Computed values

Q: What does HISS give for an O vacancy near the interface of HfO2 on Ga-terminated GaAs(001) (3.5 Å into the amorphous HfO2 from interface 2, the lower cation-terminated (001) face of GaAs against HfO2, at a site bonded to 2 Hf, Fermi level at the VBM of GaAs, against O2 molecules) (remark: one site in one model; not checked against measurements)?
A: The formation energy (charge +1) is 4.41 eV and the formation energy (charge 0) is 6.61 eV.

Task: estimate the optB88-vdW//rev-vdW-DF2 result for Ru(PhEt)(chd) adsorbed on Ru(10-15) precovered with 11.8 H per nm² (1.69 nm² cell, PhEt: ethylbenzene, chd: 1,3-cyclohexadiene) (remark: the same calculation in rev-vdW-DF2 missed its lab check on clean surfaces; an adsorbate's ring lies on the surface, and has nearly left its metal; a bond is so stretched that an adsorbate may be little more than its pieces; an adsorbed state may be short-lived).
Answer: change in adsorption energy from the clean surface (positive if weaker) 1.87 eV

Task: estimate the DFT (r2SCAN) result for an O atom (neighbours Ga at 1.93 Å (which has 4 O), Ga at 1.97 Å (4 O), In at 2.34 Å (5 O), In at 2.36 Å (6 O); 3.12 Å from the defect) at an O vacancy holding one H (charge 0; as H on metal; the missing O was bonded to 1 In, 1 Ga and 1 Zn; nearest metals Zn at 1.7 Å, Ga at 2.0 Å, In at 2.6 Å, Ga at 3.1 Å and Ga at 3.3 Å) in amorphous In-Ga-Zn-O (In:Ga:Zn = 1:2:1) (remark: a learned potential made the glass; it may ionize in a larger cell; this form is never the stable one in HSE06).
Answer: net s spin on the atom (in its PAW sphere) 0.005 electrons and net p spin on the atom (in its PAW sphere) 0.037 electrons

Q: What does r²SCAN+rVV10//rev-vdW-DF2 give for the reaction CH3CH2C* → CH3CHC* + H* on Al-terminated Ni2Al3(10-11) (remark: the same calculation in rev-vdW-DF2 missed its lab check)?
A: The activation barrier from the adsorbed reactant is 1.19 eV.

Task: estimate the BEEF-vdW on rev-vdW-DF2 geometries result for an ordered monolayer of the amine C12H27N (R-NH2 → RNH2*, R = dodecyl) on clean NiAl(110) (surface density 3.46 molecules per nm², 2 in each cell) (remark: this kind of calculation missed its lab check; such changes were mostly too negative).
Answer: change in work function on coating -2.50 eV

Task: estimate the G0W0@ωB97X-D3(BJ)//ωB97X-D3(BJ) result for gaseous Ni(CO)3(NCMe) (name: (acetonitrile)tricarbonylnickel) (remark: not checked against measurements).
Answer: binding energy of occupied level 1 (counted from the highest, with levels of like energy grouped) 7.3 eV, binding energy of occupied level 2 (counted from the highest, with levels of like energy grouped) 8.2 eV, binding energy of occupied level 3 (counted from the highest, with levels of like energy grouped) 13.3 eV, binding energy of occupied level 4 (counted from the highest, with levels of like energy grouped) 14.1 eV, binding energy of occupied level 5 (counted from the highest, with levels of like energy grouped) 14.7 eV and binding energy of occupied level 6 (counted from the highest, with levels of like energy grouped) 15.3 eV

Task: estimate the DFT (r2SCAN) result for the Mg-N pair (MgHf–NO) in HfZrO4 [Pc] (polar orthorhombic phase, Hf and Zr in alternate (001) planes, charge +2, at a 3-fold site of O, C1 symmetry, local vibrational mode: the 2nd highest of 2, an asymmetric O-N-O stretch) (remark: its lab check passed, but had no case like this).
Answer: isotope shift of the harmonic wavenumber (¹⁵N in place of ¹⁴N at the defect's N) -18.3 cm-1

Task: estimate the hybrid DFT (HSE06) result for the Sc-N pair (Sc_Ga–N_i) in wurtzite GaN [P63mc] (μ_tot(q = +1) = 2 μB, μ_tot(q = 0) = 1 μB) (remark: from an extrapolated curve; such barriers missed their lab check, and real ones can be far lower).
Answer: classical capture barrier from the configuration-coordinate curves (electron capture at charge +1) 0.06 eV and classical capture barrier from the configuration-coordinate curves (hole capture at charge 0) 0.06 eV

Q: What does HISS give for a regular Hf-O bond near the interface of HfO2/nitrided SiO2 on Si(001) (1.1 Å into the amorphous SiO2 from interface 2, the first interface of SiO2 with HfO2, total charge 0, reaction: Hf-O + HF → Hf-F + H-O) (remark: one path at one site in one model; a doubtful saddle; may include a change elsewhere in the stack; no saddle lies above both ends; not checked against measurements)?
A: The energy of the transition state relative to the neutral site alone and HF in the gas is 1.52 eV.

Task: estimate the PW6B95-D3(BJ)//ωB97X-D3(BJ) result for the formation of Zn(CH2)(CH3) and HCl from Zn(CH3)2 and a free Cl atom via gas-phase abstraction.
Answer: reaction enthalpy at 298 K -10.0 kJ/mol

Q: What does PBEsol ΔSCF on r²SCAN+rVV10 geometries give for a Cl atom (in Cl2MoO2; bonded to Mo; one of 2 alike) of reacted MoO2Cl2 (turned into Cl2FMoO2 (with F from the slab, on F and Sn)) on F-terminated rutile SnO2(110) (terminal F: 4.7 nm⁻², bridging F: 4.7 nm⁻²) (surface coverage 0.78 nm⁻²) (remark: its lab check passed, but had no case like this; other products may be lower)?
A: The core-level Cl 2p3/2 binding energy (from the vacuum level of the adsorbate-free surface, calibrated to one measured line) is 204.71 eV.

Q: What does r²SCAN ΔSCF give for Ta on Ti's site in rutile TiO2 [P42/mnm] (charge +1, atom: O with 1 Ta at 1.97 Å and 2 Ti at 2.00 Å, 2.0 Å from the defect) (remark: such values missed their lab check)?
A: The core-level O 1s binding-energy shift (relative to the perfect crystal) is 0.25 eV, the initial-state part of the O 1s shift (relative to the perfect crystal) is 0.09 eV and the final-state (screening) part of the O 1s shift (relative to the perfect crystal) is 0.16 eV.

Task: estimate the DFT (r2SCAN) result for an In atom (bonded to 5 O at 2.08 to 2.21 Å) in amorphous In-Ga-Zn-O (In:Ga:Zn = 3:1:1) (undefected host, quenched structure no. 8) (remark: such values missed their lab check, which had only other elements; a learned potential made the glass).
Answer: quadrupole coupling C_Q of ¹¹⁵In 281 MHz and field-gradient asymmetry η 0.68

Q: What does LAK on r²SCAN geometries give for a Zn atom (bonded to 4 O; 3.64 Å from the defect) at an O vacancy (charge 0; the missing O was bonded to 2 In and 2 Zn; nearest metals In at 1.3 Å, Zn at 2.1 Å, In at 2.4 Å, Zn at 3.1 Å and Zn at 3.1 Å) in amorphous In-Ga-Zn-O (In:Ga:Zn = 2:1:3) (remark: such values missed their lab check; a learned potential made the glass; the sign means little, as η is near 1)?
A: The quadrupole coupling C_Q of ⁶⁷Zn is -15.1 MHz.

Task: estimate the r²SCAN molecular dynamics result for one impact of a neutral 25 eV Kr atom on bare Mo(110) (incident along the normal, on a line that passes 0.87 Å from Mo at the top and 0.84 Å from Mo 2.1 Å below the top, slab at 0 K) (remark: one trajectory, not a mean).
Answer: kinetic energy of the reflected Kr 3.03 eV, share of its energy that the reflected Kr keeps 12.1 %, exit angle of the reflected Kr (from the normal) 16 degrees and scattering angle of the reflected Kr (from its incident direction) 164 degrees

Task: estimate the r²SCAN with HSE06 band edges result for interstitial Ni in cubic Sc2O3 [Ia-3] (remark: a lower state may be missing; a further charge may be stable).
Answer: lowest stable charge 0.00 e

Q: What does r²SCAN+rVV10 with PBEsol's Born charges and ε∞ give for (La, W) co-doped anatase TiO2 (2 La_Ti + 1 W_Ti in 8 f.u.) (lowest-energy configuration in the search, zero-stress geometry, symmetry P1, a ≤ b along the parent anatase axes, single-domain crystal at constant strain, 0 K) (remark: this method missed its lab check; the anatase cell is probably only metastable; the anatase cell is partly reconstructed; another form of the cell is lower in this method)?
A: The permittivity between fields of ±1 MV/cm (along a) is 24.6, the polarization induced by 1 MV/cm (along a, in the stiffer sense) is 2.09 μC/cm², the energy density stored at 1 MV/cm (along a, in the stiffer sense) is 1.03 J/cm³, the polarization induced by 1 MV/cm (along a, in the softer sense) is 2.10 μC/cm² and the energy density stored at 1 MV/cm (along a, in the softer sense) is 1.04 J/cm³.

Q: What does LAK on r²SCAN geometries give for an In atom (neighbours O at 2.07, 2.08, 2.08, 2.16 and 2.17 Å; nearest metal Ga at 3.05 Å; 2.6 Å from the defect) at an O vacancy holding one H (charge 0; as H on metal; the missing O was bonded to 3 In and 1 Zn; nearest metals Zn at 1.8 Å, In at 2.2 Å, In at 2.4 Å, In at 2.6 Å and Zn at 3.0 Å) in InGaZnO4 (amorphous) (remark: not checked against measurements; a learned potential made the glass; it may ionize in a larger cell; the isotropic part lacks core polarization; this form is never the stable one in HSE06)?
A: The isotropic ¹¹⁵In hyperfine coupling is 155 MHz, the principal ¹¹⁵In hyperfine value (smallest in size) is 152 MHz, the principal ¹¹⁵In hyperfine value (middle in size) is 152 MHz and the principal ¹¹⁵In hyperfine value (largest in size) is 162 MHz.

Q: What does hybrid DFT (HSE06) give for the N-vacancy pair (NO–VLa) in A-La2O3 (charge -3, spin 1/2, on the O site with 6 La at a mean 2.73 Å, about C1 symmetry, nucleus: La with 6 O at 2.37 to 2.78 Å and 1 N at 2.42 Å, 2.42 Å from the atom with the most spin) (remark: the isotropic part lacks core polarization)?
A: The principal ¹³⁹La hyperfine value (smallest in size) is 203 MHz, the principal ¹³⁹La hyperfine value (middle in size) is 203 MHz and the principal ¹³⁹La hyperfine value (largest in size) is 400 MHz.

Task: estimate the rev-vdW-DF2 result for the dissociation of adsorbed SiH2Cl2 into adsorbed SiHCl2 and adsorbed H on the Si-terminated (011) surface of PtSi (b < a < c setting) precovered with 5.1 F per nm² (supercell area of 1.58 nm²).
Answer: Si-H distance in the transition state (breaking bond) 1.80 Å, magnitude of the transition state's imaginary frequency (rigid slab) 114 cm-1, net Bader charge on the adsorbate in the transition state 0.25 e and zero-point correction to the forward barrier -0.04 eV

Q: What does hybrid DFT (HSE06) give for As on Ga's site next to a vacancy of Ga in zinc-blende GaAs [F-43m] (net spin 0 μB at charge -1 and 1 μB at charge -2) (remark: such values missed their lab check)?
A: The emission width at 0 K (hole capture at charge -2) is 0.13 eV.

Task: estimate the hybrid DFT (HSE06) result for In substituting for Ta (InTa) in Aurivillius-phase SrBi2Ta2O9 [Cmc21] (remark: the host's gap is unsure).
Answer: transition level above valence band (0/-2) 0.84 eV and transition level below conduction band (0/-2) 2.92 eV

Q: What does harmonic transition-state theory on rev-vdW-DF2 give for the reaction SiH4* → SiH3* + H* on Ir(211) precovered with 1.6 acac per nm² (1.82 nm² cell, acac: acetylacetonate) (remark: this method missed its lab check on clean surfaces' barriers; the layer has a lower arrangement that the search missed; counts from the reactant's rearranged layer; the search may have missed a lower arrangement of the layer; the saddle is mainly another motion than the bond's breaking; further bonds break past the saddle)?
A: The log10 of the reaction probability per collision from the gas (300 °C, if the layer doesn't block it) is -4.9.

Task: estimate the harmonic transition-state theory on RPBE//rev-vdW-DF2 result for the reaction W(cyclo[CCHCHCHCHCH])* → W* + cyclo[CCHCHCHCHCH]* on W(110).
Answer: log10 of the backward rate constant in s⁻¹ (300 °C, per site at unit coverages) 8.9